## Cu$_{2}$ZnSnS$_{4}$ (space group Pmn2$_{1}$, orthorhombic)
DFT-r2SCAN results
polaron effective mass m$_{p}$* (holes): 0.78 mₑ

## Lu$_{2}$ZnO$_{4}$ (space group C2/m, monoclinic)
DFT-r2SCAN results
polaron effective mass m$_{p}$* (holes): 6.3 mₑ

## TiSn$_{4}$O$_{10}$ (space group P$\bar{1}$, triclinic)
DFT-r2SCAN results
polaron effective mass m$_{p}$* (holes): 3.4 mₑ

## MgZnSi2As4 (space group I-4)
DFT-r2SCAN results
polaron effective mass m$_{p}$* (holes): 0.34 mₑ

## CuAu-ordered GaAs$_{0.5}$P$_{0.5}$ (space group P$\bar{4}$m2, tetragonal)
DFT-r2SCAN results
polaron effective mass m$_{p}$* (holes): 0.40 mₑ

## YScO$_{2}$Se (space group P2$_{1}$/m, monoclinic)
DFT-r2SCAN results
polaron effective mass m$_{p}$* (holes): 1.8 mₑ

## Li$_{2}$HfO$_{3}$ (space group C2/c, monoclinic)
DFT-r2SCAN results
polaron effective mass m$_{p}$* (holes): 7.9 mₑ

## ordered CdTe$_{0.5}$Se$_{0.5}$ (space group I$\bar{4}$2d, tetragonal)
r2SCAN+rVV10 and r2SCAN results
polaron effective mass m$_{p}$* (holes): 0.61 mₑ

## ordered Hg$_{0.5}$Zn$_{0.5}$S (space group Cm, monoclinic)
DFT-r2SCAN results
polaron effective mass m$_{p}$* (holes): 0.60 mₑ

## chalcopyrite InAlAs2 (space group I-42d)
r2SCAN+rVV10 and r2SCAN results
polaron effective mass m$_{p}$* (holes): 0.51 mₑ

## CuBSeS (space group I212121)
DFT-r2SCAN results
polaron effective mass m$_{p}$* (holes): 0.86 mₑ

## CuZn$_{2}$AlS$_{4}$ (space group I$\bar{4}$2m, tetragonal)
DFT-r2SCAN results
polaron effective mass m$_{p}$* (holes): 1.6 mₑ

## Cs$_{2}$Ba$_{3}$Cu$_{2}$Sb$_{2}$S$_{10}$ (space group C2/m, monoclinic)
r2SCAN+rVV10 and r2SCAN results
polaron effective mass m$_{p}$* (holes): 9.7 mₑ

## ZnBeSe$_{2}$ (space group Cm, monoclinic)
DFT-r2SCAN results
polaron effective mass m$_{p}$* (holes): 0.79 mₑ

## Ca$_{3}$In$_{2}$As$_{4}$ (space group Pnnm, orthorhombic)
r2SCAN+rVV10 and r2SCAN results
polaron effective mass m$_{p}$* (holes): 0.24 mₑ

## Cu$_{2}$InAlSeS$_{3}$ (space group P1, triclinic)
DFT-r2SCAN results
polaron effective mass m$_{p}$* (holes): 1.1 mₑ

## SrHfN$_{2}$ (space group P4/nmm, tetragonal)
DFT-r2SCAN results
polaron effective mass m$_{p}$* (holes): 1.1 mₑ

## SrYCuSe$_{3}$ (space group Cmcm, orthorhombic)
DFT-r2SCAN results
polaron effective mass m$_{p}$* (holes): 1.1 mₑ

## K$_{2}$P$_{2}$S$_{6}$ (space group Immm, orthorhombic)
r2SCAN+rVV10 and r2SCAN results
polaron effective mass m$_{p}$* (holes): 2.7 mₑ

## Cu$_{2}$MgO$_{4}$ (space group I4$_{1}$/a, tetragonal)
DFT-r2SCAN results
polaron effective mass m$_{p}$* (holes): 5.7 mₑ

## Al$_{6}$Ge$_{5}$ (space group R$\bar{3}$c, rhombohedral)
DFT-r2SCAN results
polaron effective mass m$_{p}$* (holes): 0.36 mₑ

## ordered In$_{0.5}$Ga$_{0.5}$N (space group I$\bar{4}$2d, tetragonal)
DFT-r2SCAN results
polaron effective mass m$_{p}$* (holes): 1.2 mₑ

## GeAsS (space group Pnna, orthorhombic)
r2SCAN+rVV10 and r2SCAN results
polaron effective mass m$_{p}$* (holes): 0.73 mₑ

## BaTi6O13 (space group P-1)
DFT-r2SCAN results
polaron effective mass m$_{p}$* (holes): 13 mₑ

## Ba$_{2}$CaSe$_{3}$ (space group P$\bar{3}$m1, trigonal)
r2SCAN+rVV10 and r2SCAN results
polaron effective mass m$_{p}$* (holes): 0.97 mₑ

## Li₂ZnGeS₄ (space group Pc, No. 7)
DFT-r2SCAN results
polaron effective mass m$_{p}$* (holes): 1.7 mₑ

## ScNbO$_{4}$ (space group I4$_{1}$/a, tetragonal)
DFT-r2SCAN results
polaron effective mass m$_{p}$* (holes): 6.3 mₑ

## SrMg$_{2}$BiSb (space group P3m1, trigonal)
r2SCAN+rVV10 and r2SCAN results
polaron effective mass m$_{p}$* (holes): 0.49 mₑ

## SrCa$_{2}$Ti$_{2}$O$_{7}$ (space group I4/mmm, tetragonal)
DFT-r2SCAN results
polaron effective mass m$_{p}$* (holes): 4.0 mₑ

## In$_{3}$AsO$_{7}$ (space group C222$_{1}$, orthorhombic)
DFT-r2SCAN results
polaron effective mass m$_{p}$* (holes): 4.5 mₑ

## BeSnAsP (space group I2$_{1}$2$_{1}$2$_{1}$, orthorhombic)
DFT-r2SCAN results
polaron effective mass m$_{p}$* (holes): 0.28 mₑ

## Be$_{2}$SiO$_{4}$ (space group R$\bar{3}$, rhombohedral)
DFT-r2SCAN results
polaron effective mass m$_{p}$* (holes): 12 mₑ